Computed values

formula, symmetry, case, method, remark, result
amorphous SiO2 with 4.1 OH per nm², -, "reaction SiMe2(nBu)(NMe2) → SiC8H21N(H)* (in which the surface's O-H bond parts, with what it took from the surface in brackets; SiMe2(nBu)(NMe2) = butyl(dimethylamino)dimethylsilane), 1.45 nm² cell", optB88-vdW//r2SCAN+rVV10, not checked against measurements; one patch of a glass that a learned potential made; the slab has a lower form, "reaction energy with the products still adsorbed, referenced to the separated reactants -1.85 eV"
hydroxylated (001) surface of monoclinic HfO₂ with 7.6 bridging OH groups per nm², -, "N atom (in C6H18HfN3; bonded to 2 C and Hf; one of 2 alike) of the adsorbed product of the step O-H* + Hf(NMe2)4 → O-Hf(NMe2)3* + HNMe2, coverage = 0.95/nm2", HSE06 ΔSCF on r2SCAN+rVV10 geometries, "its lab check passed, but had no case like this; the product may have lower forms", N 1s XPS binding energy referred to the vacuum level of the surface before adsorption and calibrated to a single measured peak 402.48 eV
w-AlN, -, "cobalt at the aluminum position, most stable configuration of each charge state", HSE06, not checked against measurements, "CTL (0/-1) referenced to the valence band edge, cell volume changed hydrostatically by -1.5% 2.157 eV; CTL (0/-1) referenced to the valence band edge, cell volume changed hydrostatically by +1.5% 2.065 eV; thermodynamic transition level ε(0/-1) relative to the valence band maximum under -2% biaxial strain in the (001) plane 2.380 eV; thermodynamic transition level ε(0/-1) relative to the valence band maximum under +2% biaxial strain in the (001) plane 1.823 eV; defect level E(0/-1) − Ev in the most stable orientation, uniaxially stressed along [100] to -1% strain 2.172 eV; defect level E(0/-1) − Ev in the most stable orientation, uniaxially stressed along [100] to +1% strain 2.062 eV"
H at the coincidence interface of Cu(111) with Ti(0001), -, "most stable interstitial site, one solute atom per 0.66 nm², matched at 4:3 surface cells, rotated by 30°, Ti strained by -0.6% and -0.6%", r2SCAN, "not checked against measurements; an idealized interface, with no sites tried inside the Ti", energy of the segregated solute minus that of the solute on an interstitial site in bulk Cu -0.90 eV
4H-SiC, P6₃mc, "rhodium in an interstitial position, μ_tot(q = +1) = 2 μB, μ_tot(q = 0) = 1 μB, q = 0 in a metastable atomic configuration", HSE06, the spin is unsure; one vibration describes it poorly; such values missed their lab check, "Huang–Rhys factor S for relaxation in charge state +1 from the geometry of charge state 0 29; effective phonon energy ħΩ in charge state +1, along the +1/0 configuration coordinate 26 meV; Huang–Rhys factor S for relaxation in charge state 0 from the geometry of charge state +1 54; effective phonon energy ħΩ in charge state 0, along the +1/0 configuration coordinate 22 meV; emission linewidth at 0 K for hole capture by the 0 charge state 0.26 eV"
cubic W, Im3̄m, "isolated [100] nanowire with a diameter of 1.27 nm, made, 25 atoms/cell", RPBE on rescaled r2SCAN geometries, this method missed its lab check on elements' work functions, Φ 4.08 eV
periclase (MgO), -, "phosphorus at the oxygen position, charge 0, spin 1/2, about D3d symmetry, nucleus: O with 6 Mg at 2.09 to 2.18 Å, 3.01 Å from the atom with the most spin, mean of 6 alike", HSE06, -, ¹⁷O A-tensor eigenvalue of smallest magnitude -10.7 MHz; ¹⁷O HFC principal value Aii (second largest in magnitude) -10.8 MHz; largest-magnitude principal value of the ¹⁷O hyperfine tensor -30.9 MHz; core contribution to the ¹⁷O Fermi contact term 5.35 MHz
Sn-doped antipolar o-HfO₂ (Pbca) with Sn on 3.12% of cation sites and 3.12% of O sites vacant without charge compensation, -, "σ = 0, single SQS configuration, Hf₃₁SnO₆₂", r2SCAN+rVV10, not checked against measurements, "energy difference from the polar Pca2_1 phase, E − E(Pca2_1) -9.4 meV per formula unit"